surface reaction CHC(CF3)O(ads) + O(ads) → CC(CF3)O(ads) + OH(ads) on Ru(0001); rev-vdW-DF2 (remark: not checked against measurements); ΔE of reaction with adsorbates at infinite separation: 0.57 eV
the reaction CHCN* → CH* + CN* on Al-terminated RuAl(100); rev-vdW-DF2 (remark: not checked against measurements); ΔE of reaction with adsorbates at infinite separation: 1.07 eV
CH3N(CH)CH2* → CH3N(CH)CH* + H* on Ir(111); RPBE//rev-vdW-DF2 (remark: not checked against measurements); ΔE of reaction with adsorbates at infinite separation: -0.36 eV
a-Si3N4 with 4.3 NH2/nm² and 4.3 NH/nm², reaction [C5H7O2]* + MoCl5 → Cl* + [C5H7O2]MoCl4 at a full inhibitor layer of acetylacetone (enol) (bound by Hacac + NH2* → C5H7O2* + NH3; 3.4 per nm²), lateral cell area: 1.16 nm²; r2SCAN+rVV10 (remark: not checked against measurements; its edge-sharing tetrahedra may be unusually reactive; one patch of a glass that a learned potential made; the slab has a lower form); ΔEr for forming the adsorbed products from the non-interacting reactants: -0.19 eV; reaction energy from the separated reactants to the separated products: -0.74 eV
SiC* → C* + Si* on Mo(110); rev-vdW-DF2 (remark: not checked against measurements); ΔE of reaction with adsorbates at infinite separation: -0.35 eV
InF3 (01-12) surface, ligand transfer F* + Sn(acac)2 → acac* + SnF(acac), which hands acac to a top In atom (originally bonded to 6 F), lateral cell area of 1.17 nm²; HSE06-D3(BJ)//r2SCAN+rVV10 (remark: not checked against measurements); reaction energy from the separated reactants to the separated products: -0.64 eV
amorphous SiO2 with 4.1 OH per nm², reaction O-H* + O-Zr(NEtMe)3* → (O)2Zr(NEtMe)2* + HNEtMe (later ligand exchange; following O-H* + Zr(NEtMe)4 → O-Zr(NEtMe)3* + HNEtMe; the grafted Zr is bonded to one O of the surface), 1.45 nm² cell; r2SCAN+rVV10 (remark: not checked against measurements; one patch of a glass that a learned potential made); reaction energy to separated products at the most favorable site found: -0.11 eV
pristine W(110), reaction OctPO3H2 → C8H18O3P* + H* (by O-H scission; OctPO3H2 = octylphosphonic acid), lateral cell area: 1.48 nm²; r2SCAN+rVV10 (remark: not checked against measurements); ΔEr for forming the adsorbed products from the non-interacting reactants: -4.16 eV
phosphosilicate glass with one P to eight Si (modelled as Si32P4O74), reaction P-O + H2 → P-H + H-O of one molecule with one P-O bond, mean over 3 typical bonds; r2SCAN on r2SCAN+rVV10 geometries (remark: the same calculation in r2SCAN+rVV10 missed its lab check on reaction energies; the glass is a bond-switching model); energy of reaction from the separated gas molecule and glass, negative when energetically favored: 0.57 eV
reaction Al(C2H5)2(EtCp)* → Al(C2H5)2* + (EtCp)* on Al/Ir-terminated IrAl(110); r2SCAN+rVV10//rev-vdW-DF2 (remark: this method puts whole depositions too far uphill); ΔE of reaction with adsorbates at infinite separation: 0.24 eV
amorphous CaMgSi2O6, reaction Mg-O + H2O → Mg-OH + H-O of one molecule with one Mg-O bond, at one 2.1 Å bond picked for a low transition state, with the attacked Mg bonded to 4 O, and the leaving O to 1 Si, 1 Mg and 2 Ca at angles of 92°, 97° and 110° to the bond; PBE0-D3(BJ) on r2SCAN+rVV10 geometries (remark: the same calculation in r2SCAN+rVV10 missed its lab check on reaction energies; a learned potential made the glass; other bonds change too; the search is unsure in glasses with a metal; the molecule falls apart with next to no barrier; includes a lasting rearrangement of the glass); energy of reaction from the separated gas molecule and glass, negative when energetically favored: -0.52 eV
surface reaction CH3CH(ads) + O(ads) → CH3C(ads) + OH(ads) on Rh(211); r2SCAN+rVV10//rev-vdW-DF2 (remark: not checked against measurements; the slab's lower magnetic state isn't used); ΔE of reaction with adsorbates at infinite separation: -0.82 eV